DFT results

formula; symmetry; system; functional; DOS near EF (about ±0.4 eV) [states/eV per atom]
ordered La4As2.5P0.5; I-4, no. 82; neutral La-site vacancy (3-fold site), supercell size: 28 atoms; LAK; 0.754
Hf3VCo4Si4; Pm, no. 6; -; TASK; 0.615